Simulation summary

Compound & Space group & System & Method & Result \\
\hline
orthorhombic germanium selenide & - & (001)-plane biaxial strain: -3% & rev-vdW-DF2 & energy relative to the unstrained cell 6.085 meV/atom; mean in-plane stress, positive in tension -1.411 GPa \\
LuAlTa2O8 & P2 & - & AK13 & onset of strong absorption (10 per μm) 4.814 eV; reflectance at 589 nm 12.93 %; refractive index at 589 nm 2.123; extinction coefficient at 589 nm 0.000; refractive index at 193 nm 1.884; extinction coefficient at 193 nm 1.125 \\
Fe6Al2PN & C2/m & - & HSEsol & net magnetic moment 1.67 μB/atom \\
CoAl5 & P4/mmm & on the lattice of AgAl5 & r2SCAN & mean distance to the nearest neighbour 2.676 Å; mean distance from the Co site to its 12 nearest neighbours 2.618 Å \\